First-principles data

the reaction N2H4* → 2 NH2* on Ru(10-15) precovered with 0.6 cymene per nm² (1.69 nm² cell, cymene: p-cymene) was studied in r2SCAN+rVV10//rev-vdW-DF2 (remark: the same calculation in rev-vdW-DF2 missed its lab check on clean surfaces' barriers; the search may have missed a lower arrangement of the layer), where its activation barrier from the adsorbed reactant equals 0.57 eV and its reverse activation barrier from the separately adsorbed products equals 3.24 eV. Within r2SCAN+rVV10//rev-vdW-DF2, NH$_{3}$* dissociation to NH$_{2}$* + H* on C$_{6}$H$_{6}$/Mo(321) with 1.2 C$_{6}$H$_{6}$ species/nm² (surface cell area 1.67 nm²) (remark: the same calculation in rev-vdW-DF2 missed its lab check on clean surfaces' barriers) is found to have an activation barrier from the adsorbed reactant of 0.56 eV and a reverse activation barrier from the separately adsorbed products of 2.15 eV.